Calculated properties

1. CaCu2Ga (space group Pmma, No. 51): DFT-r2SCAN theoretical VBM–CBM gap 0.00 eV
2. NaLiV2Cl6 (space group R3, No. 146): DFT-r2SCAN theoretical VBM–CBM gap 2.69 eV